1. B₂GaN₂P in #156: PET-OMat-S (machine-learned potential) volume 10 Å³ per atom
2. YB₆ (yttrium hexaboride) in #221, at 7.5 GPa: AM05 electronic density of states near the Fermi level (within about 0.2 eV) 0.117 states/eV per atom
3. NiAs-type PtSb in P63/mmc: GGA-PBEsol theoretical density 12.76 g/cm^3, mean nearest-neighbor separation 2.751 Å, lattice constant a 4.173 Å, cell parameter along the c axis 5.466 Å, average of the 8 shortest interatomic distances from the Pt site 2.761 Å [lab value: a = 4.13, c = 5.483 Å (NiAs type)]
4. KLiTe in #129: r²SCAN+D3(BJ) ΔE_f -1.3 eV/atom